the gas-phase ligand exchange SiH2Cl2 + Al(CH3)3 → SiH2ClCH3 + Al(CH3)2Cl
functional: transition-state theory with Eckart tunneling on CCSD(T)//ωB97X-D3(BJ)
remark: not checked against measurements
log10 of the rate constant in cm³ molecule⁻¹ s⁻¹ (100 °C, high-pressure limit): -25.4
log10 of the rate constant in cm³ molecule⁻¹ s⁻¹ (200 °C, high-pressure limit): -23.2
log10 of the rate constant in cm³ molecule⁻¹ s⁻¹ (300 °C, high-pressure limit): -21.7
log10 of the rate constant in cm³ molecule⁻¹ s⁻¹ (400 °C, high-pressure limit): -20.6

ligand redistribution BBr$_3$(g) + BH$_3$(g) → BHBr$_2$(g) + BH$_2$Br(g)
functional: transition-state theory with Eckart tunneling on CCSD(T)//ωB97X-D3(BJ)
remark: not checked against measurements; overstated, as the saddle lies below the reactants; its basis overbinds saddles with such heavy atoms, so the barrier is probably too low
log10 of the rate constant in cm³ molecule⁻¹ s⁻¹ (100 °C, high-pressure limit): -12.0
log10 of the rate constant in cm³ molecule⁻¹ s⁻¹ (200 °C, high-pressure limit): -12.1
log10 of the rate constant in cm³ molecule⁻¹ s⁻¹ (300 °C, high-pressure limit): -12.2
log10 of the rate constant in cm³ molecule⁻¹ s⁻¹ (400 °C, high-pressure limit): -12.2